| compound | space group | functional | remark | excess enthalpy over a mechanical mixture of C2 TeSe2 and C2 PoSe2 [meV/atom] |
|---|---|---|---|---|
| PoSe4Te | C2, monoclinic | LDA+SOC | doubtful: it includes the strain energy of another functional's geometry | 3.694 |